Computed values

Ba2SnS3 [C2/c, monoclinic] by PET-OMAD-S (machine-learned potential) => volume per atom 29.7 Å^3/atom
B2 titanium aluminide by GGA-PBEsol => average DOS within approximately ±0.2 eV of the Fermi level 1.166 states/eV per atom, mean Fermi velocity ⟨vF⟩ 2.712 10⁵ m/s, E − E(P4/mmm) 141.5 meV per atom
RbAu3Te2 [P-3m1] by GGA-PBEsol (remark: doubtful: two programs disagree under PBEsol) => calculated bandgap 0.88 eV
Tl2SnZn2Te4 [C2/m] by DFT-LDA => volume per atom 29.4 Å^3/atom
GdScO3 [Pnma], +3% uniaxial strain along [100] by r²SCAN => magnetic moment per atom 1.40 μ_B/atom
NaK2F3 [I4/mmm, tetragonal] by BLYP+SOC (remark: doubtful: it includes the strain energy of another functional's geometry) => ΔEf -2.79 eV per atom
YSc2InN4 [Pmmm, orthorhombic], +2.25% biaxial strain in the (010) plane, other dimensions held by HSE => calculated lowest direct bandgap 1.775 eV
ordered YCo2Al0.5Ga1.5 [Amm2, orthorhombic], on the lattice of Y2Rh4AlGa3 by HSEsol => calculated bandgap 0.00 eV
AgNi2In [P63/mmc, hexagonal], on the lattice of MgNi2In by r²SCAN => mean nearest-neighbour (NN) spacing 2.488 Å, ⟨d⟩ from the Ag site to its 6 NNs 2.566 Å
NaAgLiRhH6 [P3m1, trigonal] by r2SCAN+D3(BJ)-ATM => calculated bandgap 2.06 eV
K2PtO2 [Cmc21, orthorhombic] by DFT-LDA (remark: doubtful) => conduction-band effective mass 1.73 m_0
TiTa4 [R-3m], -1.2% biaxial strain in the (0001) plane by r²SCAN => average DOS within approximately ±0.2 eV of the Fermi level 1.481 states/eV per atom, strain energy Es 4.586 meV per atom, ⟨σ∥⟩ (tension positive) -3.426 GPa
HfAgGa2 [P4/mmm, tetragonal], on the lattice of NbAgGa2 by r²SCAN => average DOS within approximately ±0.2 eV of the Fermi level 0.286 states/eV per atom, Drude ħω_p (rms average over x, y and z) 5.599 eV, unscreened plasma energy in the basal plane 5.049 eV, Drude ħω_p (c-axis component) 6.561 eV, direction-averaged ρλ 13.52 10⁻¹⁶ Ω m², in-plane ρλ product 17.42 10⁻¹⁶ Ω m²
GaAlS2Se [Cm, monoclinic] by SG4 => reciprocal of the direction-averaged inverse hole effective mass 0.957 m_0, Voigt–Reuss–Hill shear modulus 21.51 GPa, E_Hill 52.58 GPa, ν_VRH 0.222, polycrystalline longitudinal sound velocity 4.105 km/s
GeSi5 [Imm2, orthorhombic] by DFT-LDA (remark: doubtful: it includes the strain energy of another functional's geometry) => ΔEf 0.01 eV per atom
BaSe (barium selenide) [R3m, rhombohedral], on the lattice of BaTe by DD-RSH-CAM => calculated bandgap 3.43 eV [experiment: unstrained BaSe (Fm-3m): band gap 3.7 eV]
Sc6Co3In2Ga [Cmmm] by PET-OMat-S (machine-learned potential) => transverse wave speed cT in a polycrystalline solid 2.978 km/s, Debye temperature derived from elastic moduli 373.8 K
Cd2Ta2O7 (cadmium pyrotantalate) [Fd-3m, cubic] by HISS+SOC => calculated bandgap 4.47 eV [experiment: band gap 3.35 eV]
Hg2Mg2Se3Te [P-4m2] by WC => lowest ω_opt(Γ) (< 0 if imaginary) 17.22 cm^-1
Zr2AuCu [Cmmm, orthorhombic] by PET-OMat-S (machine-learned potential) => bulk elastic modulus 117 GPa
Mg2Sc6Fe3Co [I4mm, tetragonal] by r²SCAN => calculated density 4.232 g/cm³, mean nearest-neighbour (NN) spacing 2.731 Å, lattice parameter a 4.441 Å, c-axis lattice parameter 21.68 Å, mean bond length at the Co site for 8-fold coordination 2.694 Å, mean bond length at the Fe site for 8-fold coordination 2.683 Å
Ta2Co3Ni [R-3m, rhombohedral] by r²SCAN => calculated bandgap 0.00 eV
CoVO3 [Cmcm] by PET-OMat-S (machine-learned potential) => lowest ω_opt(Γ) (< 0 if imaginary) 71.46 cm^-1
Sr3CaH8 [I4/mmm] by HSE12s => elastic stiffness c13 18.44 GPa, elastic stiffness c33 80.16 GPa, elastic stiffness c44 26.68 GPa, ν_VRH 0.209, polycrystalline longitudinal sound velocity 5.301 km/s, transverse wave speed cT in a polycrystalline solid 3.215 km/s